Relaxed structures from a DFT study of the aqueous cleavage of the Ti-O bond of Ti(OH)3-OTi(OH)3 (a cluster model of TiO2) by H2SO4; 3 further explicit waters, its parts already together

They can include metastable forms and fragments. Learned potentials proposed many of the starting structures.

An intermediate (14 H, 14 O, 1 S and 2 Ti atoms, singlet), relaxed in B3LYP-D4 in a continuum of water:
31
pbc="F F F"
O -0.902 -1.797 2.765
Ti -0.69 -2.449 1.119
O -1.44 -4.094 0.921
O 1.127 -2.462 0.69
O -1.337 -1.264 -0.101
Ti -0.955 0.358 -0.793
O -0.15 -0.596 -2.466
O -2.492 0.791 -1.631
O 1.1 0.204 -0.119
O -1.227 1.414 0.793
S -0.641 1.856 2.155
O -1.068 0.861 3.147
O -1.158 3.185 2.431
O 0.833 1.85 1.984
O 1.65 3.418 -0.189
O -0.03 2.07 -1.735
O 1.308 -2.712 -2.037
H 1.324 -0.719 0.146
H -1.801 -4.629 1.647
H 1.822 -2.759 1.298
H 0.437 -1.41 -2.322
H -2.733 1.588 -2.128
H 1.23 0.754 0.693
H -0.957 -0.819 2.952
H 0.322 -0.008 -3.078
H 1.42 4.356 -0.101
H 1.442 3.018 0.684
H 0.616 2.608 -1.183
H -0.645 2.707 -2.13
H 2.215 -2.604 -2.361
H 1.378 -2.717 -1.053

An intermediate (14 H, 14 O, 1 S and 2 Ti atoms, singlet), relaxed in B3LYP-D4 in a continuum of water:
31
pbc="F F F"
O -1.03 -0.866 2.596
Ti -0.669 -1.66 1.022
O -1.82 -2.963 0.435
O 1.136 -1.649 0.418
O -1.151 -0.31 -0.155
Ti -0.678 1.191 -0.978
O -0.053 0.102 -2.647
O -2.2 1.75 -1.795
O 1.366 0.909 -0.39
O -0.776 2.414 0.512
S -0.199 2.674 1.926
O -0.394 4.088 2.208
O 1.228 2.297 1.867
O -0.95 1.811 2.853
O 0.172 -3.275 2.389
O 0.356 2.787 -2.11
O 1.136 -2.172 -2.237
H 1.472 -0.044 -0.123
H -2.139 -3.684 1
H 1.82 -2.081 0.954
H 0.439 -0.777 -2.527
H -2.328 2.518 -2.374
H 1.521 1.424 0.447
H -1.006 0.124 2.699
H 0.413 0.604 -3.335
H 0.266 -4.156 1.993
H -0.347 -3.408 3.2
H 1.253 3.01 -1.81
H -0.119 3.63 -2.188
H 2.036 -2.2 -2.596
H 1.242 -2.091 -1.255

An intermediate (14 H, 14 O, 1 S and 2 Ti atoms, singlet), relaxed in B3LYP-D4 in a continuum of water:
31
pbc="F F F"
O -3.453 -2.805 1.491
Ti 1.518 1.294 -0.915
O 0.224 2.778 0.032
O 1.476 0.436 1.087
O 0.05 0.433 -1.337
Ti -0.931 -1.201 -1.192
O -1.261 -2.883 0.032
O -1.688 -1.467 -2.621
O 1.863 2.37 -2.359
O -0.953 -0.14 1.975
S -2.184 0.361 1.328
O -2.294 -0.344 -0.039
O -3.382 -0.018 2.083
O -2.105 1.807 1.074
O 2.73 -0.128 -1.258
O 3.088 2.531 0.057
O 0.976 -2.103 -1.419
H 1.222 -2.872 -0.88
H 0.623 3.356 0.701
H 1.998 0.811 1.812
H -1.094 -3.776 -0.309
H -3.397 -3.335 2.301
H 1.276 2.372 -3.132
H -3.549 -1.876 1.796
H -2.104 -2.913 0.585
H -0.621 2.434 0.424
H 3.33 -0.036 -2.014
H 3.058 2.733 1.007
H 3.283 3.372 -0.387
H 1.738 -1.443 -1.373
H 0.565 0.254 1.451

An intermediate (14 H, 14 O, 1 S and 2 Ti atoms, singlet), relaxed in B3LYP-D4 in a continuum of water:
31
pbc="F F F"
O 2.322 -1.779 -0.13
Ti 0.405 -2.139 0.797
O -1.207 -2.02 1.537
O 0.485 -3.903 0.407
O -0.181 -1.382 -0.924
Ti -0.026 0.507 -1.72
O 1.871 0.385 -1.496
O -0.397 0.305 -3.304
O 1.54 -2.554 2.537
O -1.811 0.868 -0.852
S -2.328 1.188 0.548
O -2.98 -0.025 1.075
O -3.266 2.309 0.423
O -1.158 1.556 1.381
O 0.817 -0.164 1.532
O 0.221 2.601 -1.604
O -1.866 4.148 -1.138
H 2.131 -3.325 2.553
H -1.898 -1.308 1.439
H 1.276 -4.357 0.071
H -2.347 4.353 -1.955
H 2.435 0.496 -2.277
H 2.003 -1.823 2.982
H 3.087 -1.694 0.461
H 2.289 -0.939 -0.695
H 1.599 0.299 1.192
H 0.064 0.5 1.519
H 0.955 2.931 -1.063
H -0.569 3.205 -1.446
H -2.482 3.589 -0.609
H -0.985 -1.827 -1.241

An intermediate (14 H, 14 O, 1 S and 2 Ti atoms, singlet), relaxed in B3LYP-D4 in a continuum of water:
31
pbc="F F F"
O 2.361 -0.342 -1.306
Ti 1.808 1.246 -0.465
O 0.769 2.759 0.751
O 1.137 -0.013 1.15
O -0.15 0.924 -1.107
Ti -1.483 -0.527 -1.149
O -0.117 -3.669 0.533
O -2.244 -0.4 -2.587
O 0.165 -1.779 -1.408
O -1.34 0.014 2.047
S -2.355 0.951 1.513
O -2.666 0.47 0.073
O -3.6 0.91 2.264
O -1.807 2.314 1.402
O 2.06 2.438 -1.824
O -2.25 -2.306 -0.301
O 3.297 1.641 0.52
H 0.259 -2.525 -0.766
H -0.189 2.588 0.963
H 1.721 -0.012 1.924
H -0.023 -4.627 0.408
H 3.316 2.194 1.316
H 1.049 -1.298 -1.422
H -0.523 1.752 -1.45
H 0.263 -3.476 1.406
H 0.809 3.655 0.382
H 1.444 2.538 -2.568
H -1.612 -2.916 0.155
H -3.056 -2.255 0.238
H 2.757 -0.268 -2.19
H 0.201 0.017 1.498

The products' complex (14 H, 14 O, 1 S and 2 Ti atoms, singlet), relaxed in B3LYP-D4 in a continuum of water:
31
pbc="F F F"
O 3.41 1.028 -1.653
Ti 1.782 0.85 -0.882
O 0.431 2.116 -0.917
O 1.47 -0.65 0.008
O 1 0.108 -2.667
Ti -2.233 -0.743 -0.607
O -1.946 1.288 -0.229
O -3.856 -0.857 -0.793
O -1.463 -0.501 -2.323
O -1.912 -0.996 1.357
S -0.985 -1.708 2.339
O -0.754 -3.067 1.805
O 0.293 -0.945 2.358
O -1.618 -1.712 3.649
O 2.455 1.843 0.842
O -1.551 -2.739 -0.681
O 0.549 1.766 2.629
H 0.017 -0.166 -2.593
H 0.466 2.921 -1.46
H 1.029 -0.77 0.9
H -2.132 1.594 0.673
H 1.747 1.874 1.566
H -2.033 -0.4 -3.1
H 4.114 0.36 -1.603
H -1.043 1.655 -0.485
H 1.481 -0.629 -3.078
H 3.263 1.494 1.252
H -1.189 -3.062 0.192
H -0.899 -2.952 -1.368
H -0.242 2.199 2.269
H 0.348 0.8 2.598

The products' complex (14 H, 14 O, 1 S and 2 Ti atoms, singlet), relaxed in B3LYP-D4 in a continuum of water:
31
pbc="F F F"
O 3.631 -0.097 -1.013
Ti 2.063 0.31 -0.191
O 2.392 2.373 -0.969
O 2.625 0.733 1.476
O 1.303 -1.341 0.165
Ti -2.279 -1.002 -0.483
O -1.523 0.327 -1.624
O -3.61 -1.698 -1.131
O 0.226 1.351 0.269
O -1.933 -1.653 1.37
S -1.2 -1.097 2.603
O -1.964 -1.465 3.786
O 0.158 -1.663 2.603
O -1.154 0.382 2.412
O -3.177 0.599 0.627
O -0.754 -2.283 -1.106
O 1.074 0.142 -2.123
H -0.207 1.035 1.104
H 3.314 2.675 -0.959
H 2.082 0.914 2.26
H -2.042 0.741 -2.33
H -2.573 0.82 1.378
H -0.469 1.263 -0.424
H 3.825 -0.119 -1.963
H 1.875 3.064 -0.522
H 0.973 -1.497 1.087
H -3.33 1.423 0.137
H 0.123 -1.988 -0.69
H -0.866 -3.224 -0.892
H 0.076 0.172 -2.078
H 1.34 0.805 -2.779

The reactants' complex (14 H, 14 O, 1 S and 2 Ti atoms, singlet), relaxed in B3LYP-D4 in a continuum of water:
31
pbc="F F F"
O -3.032 1.62 0.264
Ti 1.618 -0.617 -1.55
O 1.452 -2.444 -0.584
O 2.316 -1.092 -2.953
O -0.265 -0.539 -1.613
Ti -1.555 0.466 -0.928
O -2.993 -0.008 -1.959
O -0.93 2.058 -1.749
O -1.97 -1.014 0.538
O 2.298 -1.222 2.295
S 0.887 -1.42 2.736
O 0.223 -0.099 2.911
O 0.157 -2.151 1.628
O 0.838 -2.202 3.97
O 1.621 1.473 -1.83
O -0.405 1.213 0.739
O 2.942 -0.207 0
H -3.769 2.052 -0.195
H 0.972 -2.406 0.31
H 2.242 -2.997 -0.478
H -3.899 0.324 -1.864
H -1.229 2.922 -1.426
H -2.609 -0.788 1.232
H -2.655 2.28 0.868
H -1.184 -1.444 0.991
H 0.685 1.858 -1.858
H 2.108 1.824 -2.593
H -0.167 0.688 1.562
H 0.374 1.737 0.5
H 3.236 0.711 0.12
H 2.693 -0.575 0.915
